Computed values

Formula	Theory	Volume [Å³ per atom]
thortveitite-type Ge2O7Sc2	BEEF-vdW	13.0